formula, space group, case, theory, remark, result
Bi1 Nb1 O8 Si2, "I-4m2, #119", "point defect N_O (2-fold site), site fraction 1/24", PBEsol, -, length of lattice vector a 6.763 Å; lattice parameter c 6.017 Å; average distance from the dopant site to its nearest neighbor 1.732 Å; per-atom volume change ΔV/V_0 -0.618 %
C5 Ta4 W1(100) surface, "I4/m, #87", d_slab = 14.1 Å, PBE, -, average nearest-neighbour interatomic distance 2.130 Å; extent of the slab's atomic coordinates along the surface normal 13.51 Å; minimum nearest-neighbour distance 2.031 Å
Fe6 Ge1 Si5 Zr1, "P-6m2, #187", -, PBEsol, not the ground state, V/N 12.3 Å³ per atom
As1 In2 P1, "I-42d, #122", "neutral point defect P_As, supercell size: 32 atoms, reference: pure elements", PBEsol, -, ΔE_f 0.00 eV
C1 Ge3 Si3 Sn1, "Pm, #6", -, r²SCAN, -, density of states N(E) averaged over approximately E_F ± 0.4 eV 0.136 states/eV per atom
Ba2 S3, "I4₁md, #109", "point defect Y_Ba (5-fold site), Y doping level: 25%", HSE06, -, calculated energy of the lowest unoccupied state relative to the highest occupied state 0.000 eV
TaMoSe4, C2/m, "sheet, 1 layer", PBE+D3(BJ), -, average nearest-neighbour interatomic distance 2.559 Å; thickness between the outermost atoms 3.364 Å; length of lattice vector a 3.365 Å; cell parameter along the b axis 5.834 Å
As2 Se3, "P2₁/c, #14", "atomically thin sheet, 2 monolayers", LDA, -, IP 5.32 eV
Nb1 S6 W2, "Cm, #8", "atomically thin sheet, layer count 1", PBE+D3(BJ), -, average nearest-neighbour interatomic distance 2.415 Å; thickness between the outermost atoms 3.150 Å; length of lattice vector a 3.222 Å; cell parameter along the b axis 16.75 Å
Sb4 Se1 Te5(010) surface, "C2/m, #12", d_slab = 8.5 Å, MS2, -, CBM depth below vacuum 4.17 eV
ScVSiGe, Pmc21, "(010) surface, 10.1 Å film", PBEsol, -, average nearest-neighbour interatomic distance 2.510 Å; extent of the slab's atomic coordinates along the surface normal 9.410 Å; minimum nearest-neighbour distance 2.393 Å
Cd2 I1 P1, "P3m1, #156", -, PBEsol, -, isotropic shear modulus μ (Hill approximation) 7.80 GPa; Hill-averaged Young's modulus 21.42 GPa; elastic stiffness coefficient c11 66.51 GPa; elastic stiffness coefficient c12 36.84 GPa; elastic stiffness coefficient c13 9.90 GPa; elastic stiffness coefficient c33 34.55 GPa